Simulation summary

DFT-PBE gives Mo2N (I41/amd) a spin moment per Mo atom of 0.00 μ_B.
r2SCAN0 predicts that Mo3Sb7 (Im-3m) has a spin moment per Mo atom of 0.48 μ_B.
HSEsol gives potassium red bronze (Mo3KO9) a spin moment per Mo atom of 0.00 μ_B.
DFT (LDA) predicts that Mo5Ge3 (P63/mcm) has a spin moment per Mo atom of 0.00 μ_B.
PBE+D3 gives molybdenum diiodide (Cmce) a spin moment per Mo atom of 0.00 μ_B.
r2SCAN-L gives molybdenum pentafluoride (C2/m) a spin moment per Mo atom of 0.46 μ_B.
PBE+U predicts that monoclinic molybdenum dioxide (P21/c) has a spin moment per Mo atom of 1.28 μ_B.
hybrid DFT (HSE06) gives δ-molybdenum mononitride (P63mc) a spin moment per Mo atom of 0.00 μ_B.